Computed values

[r2SCAN+rVV10] La4N2O3 (C2/m), (010) surface, 5.5 Å film: surface energy = 1.4 J/m²
[HSE06] L21 NbCo2Al, Ni-for-Co substitution (Ni_Co), 1 in 16: density of states within about 0.4 eV of the Fermi level = 0.150 states/eV per atom, spin polarisation near the Fermi level = 56.67 %, net spin moment of the cell = 17 μB, largest spin moment on one atom = 1.509 μB
[HSE06] monoclinic ordered Mg0.2Cd0.2Zn0.6O (Cm, no. 8), neutral O vacancy (V_O) (site 5 of 5), 30-atom cell: calculated widest gap near the Fermi level = 2.817 eV, calculated gap between filled and empty levels = 2.817 eV
[HSE06] orthorhombic Si2CGe (Pmc21, no. 26), neutral Si vacancy (V_Si) (site 2 of 4), 32-atom cell: density of states within about 0.4 eV of the Fermi level = 0.119 states/eV per atom